Calculated properties

| Compound | Space group | Theory | Result |
|---|---|---|---|
| CoPtTaO6 | P42nm | r²SCAN+U | main component Vzz of the EFG tensor at Co -1.95 ×10²¹ V/m²; EFG asymmetry (Co) 0.97; Co quadrupolar coupling constant CQ (absolute value) 19.8 MHz; highest nuclear quadrupole resonance frequency of cobalt 3.82 MHz; main component Vzz of the EFG tensor at Ta -10.6 ×10²¹ V/m²; EFG asymmetry (Ta) 0.37 |
| CsAgHgSe2 | Cmme | r²SCAN+rVV10 shifted to the HSE06 gap | computed onset energy in excess of the band gap Eg 0.50 eV; direct absorption onset at α = 10 μm⁻¹ 2.80 eV; optical absorption coefficient for vertical transitions at a wavelength of 589 nm 0.00 per μm; theoretical maximum power conversion efficiency of a 0.5 μm thick solar cell from direct absorption 10.8 % |
| C33H24N4 | P1 | HSE | computed minimum direct band gap 3.04 eV; computed SOC-corrected band gap 2.74 eV |
| SrHfBr6 | C2/m | r²SCAN+rVV10 | me* at 2° from [101] 0.87 m_e; electron effective mass along the b axis 1.4 m_e; me* at 4° from [10−1] 6.6 m_e |
| ordered BaAg3In0.5Al0.5 | C2/m | r²SCAN | bulk elastic modulus 49 GPa |
| Mg2ZnTe3 | Cc | r²SCAN+rVV10 | electron density-of-states effective mass 0.18 m_e; 300 K effective density of conduction-band states NC 1.9e+18 per cm³; spacing of the two lowest CBs 0.38 eV; effective mass of a hole (m*h) 0.78 m_e; hole density-of-states effective mass 1.9 m_e; effective density of states at the valence band edge at 300 K 6.6e+19 per cm³ |
| Ba3Mn2RuO9 | R3m | r²SCAN+U | effective mass of electrons 18.00 m_e |
| Y2HfCo | Pnma | r²SCAN | (ρλ)_max (worst transport axis) 30.9 ×10⁻¹⁶ Ω m² |
| Y3MgNi8 | R3m | r²SCAN | nearest-neighbour Ni–Ni distance 2.45 Å; shortest Y–Ni distance 2.82 Å; shortest Mg–Ni distance 2.85 Å |
| Be3(PO4)2·2H2O | C2/c | r²SCAN | E_hull 0.0 meV per atom; energy of cohesion 5.15 eV per atom; volumetric mass density 2.43 g/cm3 |
| Ca2NiZn4Ga3 | P-4m2 | r²SCAN | CIELAB lightness 81; CIELAB a* -2; color parameter b* 2; colour coordinate C* (CIELAB) 2 |
| Li5FeSi2O8 | C2 | HSE | computed electronic band gap 4.0 eV |
| C11H10O4 | P-1 | r²SCAN+rVV10 | E_hull 249 meV per atom; energy of cohesion 5.07 eV per atom; volumetric mass density 1.51 g/cm3 |
| La4SnTe2Se | P2/m | r²SCAN+rVV10 | Bader volume averaged over La sites 24.7 Å^3; Bader volume averaged over Sn sites 43.2 Å^3; Bader volume averaged over Te sites 43.1 Å^3; Bader volume averaged over Se sites 35.2 Å^3 |
| Rh8Al | I4/mmm | r²SCAN | shortest Rh–Al distance 2.68 Å; nearest-neighbour Rh–Rh distance 2.68 Å |
| Rh3Bi2As | Cmc21 | r²SCAN | As quadrupolar coupling constant CQ (absolute value) 40.6 MHz; highest nuclear quadrupole resonance frequency of arsenic 22.7 MHz |